Calculated properties

H/Si(111), reaction Si3H8(g) + H* → Si2H5* + SiH4(g) (exchange with a surface group; the molecule's Si atom gives one of its own H atoms to the leaving group, and takes the surface's) at a surface Si atom, slab area 1.15 nm² per cell | HSE06-D3(BJ)//r²SCAN+rVV10 with a CCSD(T) cluster correction (remark: not checked against measurements) | initial-state adsorption energy ΔE_ads (negative if energetically favourable) -0.43 eV | ΔE_rxn (separated reactants → separated products) -0.52 eV | energy of the adsorbed products relative to the separated reactants, prior to desorption -0.75 eV | ΔE_des (gaseous product) 0.22 eV
amorphous SiO2 with a surface OH concentration of 4.1 × 10¹⁴ cm⁻², etch step (*O)SiF3 + HF(g) → *OH + SiF4(g) (HF breaking the last Si-O back bond, with a neighbouring group of the surface as the proton's relay; once the site has reacted with 2 HF), starting geometry around one Si atom: Si-F bonds of 1.56, 1.57 and 1.57 Å, Si-O bond of 1.60 Å, in a cell of 1.45 nm² | rev-vdW-DF2//r²SCAN+rVV10 (remark: not checked against measurements; one patch of a glass that a learned potential made; one site of one small amorphous model; the surface is metastable, as it has a lower form) | initial-state adsorption energy E_ads (negative values indicate binding) -0.58 eV | ΔE_rxn (separated reactants → separated products) -0.26 eV | ΔE_rxn (separated reactants → adsorbed products, before desorption) -0.47 eV | E_des(product) 0.21 eV